| crystal | space group | method | total (electronic + ionic) dielectric constant |
|---|---|---|---|
| YAsP$_4$ | P2$_1$/m, No. 11 | DFT (r2SCAN) | 13.7 |
| Sr$_3$O$_2$(PO$_4$) | Cmc2$_1$, No. 36 | r2SCAN and HSE06 | 10.1 |
| ordered Ba$_{1.5}$Ca$_{0.5}$Sn | Ibam, No. 72 | DFT (r2SCAN) | 29.6 |
| Li2CuW2O8 | P-1 | r2SCAN and HSE06 | 13.7 |